Calculated properties

According to HSE06 hybrid DFT, a vacancy of O in monoclinic ZrO2 in P21/c (on the O site with 4 Zr neighbours at a mean 2.21 Å, net spin 1 μB at charge +1 and 0 μB at charge 0, in a metastable form at charge +1) (remark: such values missed their lab check) has an emission bandwidth at 0 K for electron capture by a center of charge +1 of 0.49 eV.
According to r2SCAN+rVV10, the reaction [C2H3O2]* + Ru(EtCp)(dmpd) → dmpd* + [C2H3O2]Ru(EtCp) (Ru(EtCp)(dmpd) = (2,4-dimethylpentadienyl)(ethylcyclopentadienyl)ruthenium) at a full inhibitor layer of acetic acid (bound by AcOH + NH2* → C2H3O2* + NH3; 4.3 per nm²) on a-Si3N4 with 4.3 NH2/nm² and 4.3 NH/nm² (surface cell area 1.16 nm²) (remark: not checked against measurements; from a constrained structure, not a true saddle; its edge-sharing tetrahedra may be unusually reactive; one patch of a glass that a learned potential made; the slab has a lower form) has a transition-state energy relative to the separated reactants of 4.70 eV and an energy barrier with respect to the adsorbed state of 5.65 eV.
At the HSE06 hybrid DFT level, a vacancy–H defect pair (v_As–H_i) in gallium arsenide (charge +1, spin 1/2, about Cs symmetry, nucleus: Ga with 3 As at 2.46 to 2.48 Å and 1 H at 2.79 Å, with the most spin) (remark: this charge is never the stable one; the isotropic part lacks core polarization) shows a ⁶⁹Ga principal hyperfine coupling constant (smallest in magnitude) of 1552 MHz, an intermediate-magnitude principal value of the ⁶⁹Ga hyperfine tensor of 1556 MHz and a ⁶⁹Ga principal hyperfine coupling constant (largest in magnitude) of 1769 MHz.
According to HSE06-D3(BJ)//r2SCAN+rVV10, the reaction [C4H12NSi]H* + Hf(NMe2)4 → [C4H12NSi]Hf(NMe2)3* + HNMe2 (Hf(NMe2)4 = tetrakis(dimethylamido)hafnium) at a full inhibitor layer of bis(dimethylamino)dimethylsilane (bound by SiMe2(NMe2)2 + 2 H* → SiC4H13N* + C2H7N; 2.0 per nm²) on amorphous WO3 with 4.1 OH per nm² (a model of tungsten's native oxide) (1.46 nm² cell) (remark: not checked against measurements; a structure isn't fully relaxed; from a constrained structure, not a true saddle; one patch of a glass that a learned potential made; other bonds change too; the reference layer relaxed to a lower form) has a transition-state energy relative to the separated reactants of 0.69 eV.
At the PBEsol + defect scattering theory level, a Zn dopant on an Al site in copper dialuminide in I4/mcm, tetragonal (remark: not checked against measurements) shows a direction-averaged residual resistivity per atomic percent in the dilute limit of 0.710 μΩ cm per at.%.
According to r2SCAN+rVV10, one K atom on suspended single-layer 1T-ZrS2 with a closest-spaced pair of V_S, one per face (as adsorbed, periodic sheet model with 46 atoms) (remark: the spin state depends on the k-mesh) has an energy of the highest occupied state referenced to the atom-side vacuum level of -4.15 eV and an E_LUMO vs. vacuum level on the side with the atom of -4.02 eV.
At the DFT-LDA level, tetragonal (P42/nmc) ZrO2 with Ge on 6.25% of the cation sites, with the dopants filling adjacent cation planes in turn, normal to the polar phase's c axis (stress-free, Zr30Ge2O64 cell) (remark: the same calculation in r2SCAN+rVV10 missed its lab check) shows an E − E_Pca2_1 of -42.1 meV per formula unit.
At the HSE06 hybrid DFT level, a Si–N defect pair (Si_Hf–N_i) in monoclinic hafnia (lowest-energy configuration for each charge state) (remark: not checked against measurements) shows a (+1/−1) CTL above the VBM of 2.66 eV, a pressure coefficient of ε(+1/-1) − EV of 11 meV/GPa and a ∂(E_CBM − ε(+1/-1))/∂P of -11 meV/GPa.
At the RPBE//rev-vdW-DF2 level, the bond scission of adsorbed OBO that gives BO* and O* on molybdenum (321) shows an intrinsic activation energy of the surface step, from the adsorbed reactant of 0.76 eV.
At the B2GP-PLYP-D3(BJ)//ωB97X-D3(BJ) level, dissociative electron attachment to gas-phase (CF3)2CHOH forming CF3⁻ and CF3CHOH (parent molecule: hexafluoroisopropanol) (remark: not checked against measurements) shows a thermochemical reaction threshold ΔE(0 K) of 2.03 eV.
According to a collision-limit estimate on ωB97M-V//PBE0-D3(BJ), the gas-phase reaction AuCl(SMe2) → AuCl + Me2S (remark: not checked against measurements) has an upper limit of log10 k∞ (k∞ in s⁻¹) at 200 °C of -4.6, an upper limit of log10 k∞ (k∞ in s⁻¹) at 300 °C of -0.7 and an upper limit of log10 k∞ (k∞ in s⁻¹) at 400 °C of 2.0.
At the DFT-LDA level, wurtzite AlN co-doped with Ca (16.7% of cation sites) and Ge (16.7% of cation sites) (stress-free, Al32Ca8Ge8N48 SQS supercell, one configuration) (remark: the same calculation in r2SCAN+rVV10 missed its lab check) shows an ε∞ perpendicular to c of 5.04 and a high-frequency relative permittivity ε∞ along c of 5.18.